DFT results

* HfZrO4 (Pc), interstitial N, polar orthorhombic phase, Hf and Zr in alternate (001) planes, charge +3, atom: O with 1 N at 1.43 Å, 2 Hf at 2.17 to 2.61 Å and 1 Zr at 2.39 Å, 1.4 Å from the defect: HSE06 ΔSCF on r2SCAN geometries (remark: such values missed their lab check) O 1s XPS chemical shift vs. the equivalent site in the defect-free crystal 3.70 eV, ΔE_B(O 1s) relative to the perfect-crystal O site average 3.46 eV
* Si2N2O (Cmc21), F on O's site, charge +1, atom: O with 2 Si at 1.62 Å, 3.3 Å from the defect: r2SCAN ΔSCF (remark: such values missed their lab check) ΔE_B(O 1s) relative to the perfect crystal 0.68 eV, initial-state contribution to the O 1s core-level shift relative to the perfect crystal 0.67 eV, final-state relaxation contribution to the O 1s BE shift from the perfect-lattice value 0.01 eV
* 4H-SiC, complex of phosphorus incorporated on the silicon sublattice and the oxygen interstitial (P_Si–O_i), 4H polytype, charge +1, on the Si site with 4 C at 1.88 to 1.89 Å and the C site with 4 Si at 1.88 to 1.90 Å, atom: O with 1 C at 1.40 Å and 2 Si at 1.61 to 2.01 Å, part of the defect: PBEsol ΔSCF on r2SCAN geometries (remark: such values missed their lab check) O 1s core-level binding energy shift relative to substitutional O on the C site in charge state +2 -1.36 eV
* InGaZnO4 (amorphous, quench rate = 3 K/ps), O atom (of a hydroxyl; neighbours Zn at 1.88 Å (which has 4 O), In at 2.20 Å (6 O); H at 0.997 Å; 1.0 Å from the defect) at an O vacancy holding two H (charge +2; as one H on metal and a hydroxyl; the missing O was bonded to 1 In, 1 Ga and 2 Zn; nearest metals Ga at 1.9 Å, Zn at 2.1 Å, Zn at 2.5 Å, In at 2.6 Å and Ga at 3.5 Å): r2SCAN ΔSCF (remark: a learned potential made the glass; includes a lasting rearrangement of the glass; without the cell's charged background, about 0.2 eV higher per unit of positive charge) ΔBE(O 1s) relative to the O mean in the defect-free film 0.65 eV
* a-In–Ga–Zn–O with cation ratio In:Ga:Zn = 2:1:1, O atom (neighbours Ga at 1.92 Å (which has 5 O), In at 2.08 Å (6 O), In at 2.11 Å (6 O)), defect-free, quenched sample 4: LAK ΔSCF on r2SCAN geometries (remark: not checked against measurements; a learned potential made the glass) ΔBE(O 1s) relative to the O mean in the defect-free film -0.58 eV
* a-GaZnO (Ga:Zn = 5:1), O atom (of a hydroxyl; neighbours Ga at 1.90 Å (which has 4 O), Ga at 1.93 Å (5 O); H at 0.996 Å; 1.0 Å from the defect) at an O vacancy holding two H (charge +2; as one H on metal and a hydroxyl; the missing O was bonded to 2 Ga and 2 Zn; nearest metals Ga at 1.8 Å, Zn at 2.2 Å, Ga at 2.3 Å, Zn at 2.5 Å and Ga at 3.2 Å): LAK ΔSCF on r2SCAN geometries (remark: a learned potential made the glass; without the cell's charged background, about 0.2 eV higher per unit of positive charge) ΔBE(O 1s) relative to the O mean in the defect-free film 1.09 eV
* amorphous Al2O3 between W(110) electrodes with 6.2 more O per nm², O atom (bonded to 3 Al at 1.78 to 1.91 Å; 3.7 Å into the amorphous Al2O3 from the electrode's outer plane) in a stack: LAK ΔSCF on r2SCAN geometries (remark: atoms' shifts narrowly missed their lab check; one small model of the interface; the stack has a lower, rebuilt form; the shift's zero is unsure by a few tenths of an eV) oxygen 1s binding energy minus its average over the amorphous Al2O3 region 3 to 5.5 Å away from the metal -0.46 eV
* amorphous Ga2O3, O atom (neighbours Ga at 1.88 Å (which has 5 O), Ga at 1.94 Å (5 O), Ga at 1.96 Å (5 O); 2.52 Å from the defect) at interstitial H (charge -1; as H on metal; nearest metals Ga at 1.6 Å, Ga at 2.1 Å, Ga at 2.8 Å, Ga at 2.8 Å and Ga at 3.5 Å): r2SCAN ΔSCF (remark: not checked against measurements; a learned potential made the glass; usually not the lowest form at this charge; without the cell's charged background, about 0.2 eV higher per unit of positive charge) ΔBE(O 1s) relative to the O mean in the defect-free film -0.72 eV
* amorphous HfO2/amorphous InGaZnO4 heterostructure, O atom (bonded to 1 H at 0.97 Å, 1 Ga at 2.04 Å and 1 Hf at 2.27 Å; bonded to the added H; 0.4 Å into the amorphous InGaZnO4 from the interface) at interstitial H (charge +1; 0.5 Å into the amorphous HfO2 from the interface) in a stack: r2SCAN ΔSCF on HSE06 geometries (remark: atoms' shifts narrowly missed their lab check; one small model of the interface) O 1s chemical shift from the average binding energy in the bulk-like region of the amorphous InGaZnO4 in the absence of the defect 1.85 eV
* a-GaZnO (Ga:Zn = 1:5), O atom (of a hydroxyl; neighbours Zn at 1.99 Å (which has 4 O), Zn at 2.09 Å (4 O), Zn at 2.10 Å (4 O); H at 0.968 Å; 0.97 Å from the defect) at interstitial H (charge +1; as a hydroxyl; nearest metals Zn at 2.4 Å, Zn at 2.6 Å, Zn at 2.6 Å, Zn at 3.0 Å and Ga at 3.0 Å): r2SCAN ΔSCF (remark: a learned potential made the glass; without the cell's charged background, about 0.2 eV higher per unit of positive charge) ΔBE(O 1s) relative to the O mean in the defect-free film 2.06 eV
* a-In–Ga–Zn–O with cation ratio In:Ga:Zn = 1:4:1, O atom (neighbours Ga at 1.82 Å (which has 4 O), Ga at 1.88 Å (4 O), Zn at 1.99 Å (4 O); H at 2.27 Å; 2.27 Å from the defect) at interstitial H (charge -1; as H on metal; nearest metals Ga at 1.6 Å, Ga at 1.7 Å, Ga at 2.9 Å, Ga at 3.1 Å and Ga at 3.2 Å): LAK ΔSCF on r2SCAN geometries (remark: not checked against measurements; a learned potential made the glass; usually not the lowest form at this charge; without the cell's charged background, about 0.2 eV higher per unit of positive charge) ΔBE(O 1s) relative to the O mean in the defect-free film -0.67 eV
* alpha-quartz GeO2 (P3121), germanium vacancy (V_Ge), charge -2, atom: O with 1 O at 1.48 Å and 1 Ge at 1.82 Å, part of the defect: r2SCAN ΔSCF (remark: such values missed their lab check; less sure, as charge may have moved towards the hole) ΔE_B(O 1s) relative to the perfect crystal 0.27 eV, final-state relaxation contribution to the O 1s BE shift from the perfect-lattice value -0.17 eV